DFT results

With PBE0-D3(BJ)//ωB97X-D3(BJ), we obtain for cleavage of the WF<sub>5</sub>–Cl bond in gas-phase WF<sub>5</sub>Cl (remark: not checked against measurements) a ΔE<sub>diss</sub>(0 K) of 3.28 eV.
Calculations on the gas-phase dissociation WO2(OMe) → WO(OMe) + O with PBE0-D3(BJ)//ωB97X-D3(BJ) (remark: not checked against measurements) yield a ΔE<sub>diss</sub>(0 K) of 7.06 eV.
Calculations on cleavage of the SF–Cl bond in gas-phase SFCl with r2SCAN-D4//ωB97X-D3(BJ) (remark: not checked against measurements) yield a ΔE<sub>diss</sub>(0 K) of 2.86 eV.
With r2SCAN-D4//ωB97X-D3(BJ), we obtain for the gas-phase dissociation BH3(OMe2) → BH3 + Me2O (remark: not checked against measurements) a ΔE<sub>diss</sub>(0 K) of 0.83 eV.
With PBE0-D3(BJ)//ωB97X-D3(BJ), we obtain for the reaction Al(AsH<sub>3</sub>)(g) → Al(g) + AsH<sub>3</sub>(g) (remark: not checked against measurements) a ΔE<sub>diss</sub>(0 K) of 0.34 eV.
With CCSD(T)//ωB97X-D3(BJ), we obtain for the gas-phase dissociation Ta(NtBu)H → Ta(NtBu) + H (remark: not checked against measurements; a ground state's spin is unsure; lacks the spin-orbit correction) a ΔE<sub>diss</sub>(0 K) of 2.60 eV.
With CCSD(T)//ωB97X-D3(BJ), we obtain for the gas-phase dissociation Ge(SH)2 → Ge(SH) + SH (remark: not checked against measurements) a ΔE<sub>diss</sub>(0 K) of 3.24 eV.
With ωB97M-V//ωB97X-D3(BJ), we obtain for the reaction Ru(CO)<sub>3</sub>(N<sub>2</sub>)(g) → Ru(CO)<sub>3</sub>(g) + N<sub>2</sub>(g) (remark: not checked against measurements) a ΔE<sub>diss</sub>(0 K) of 0.80 eV.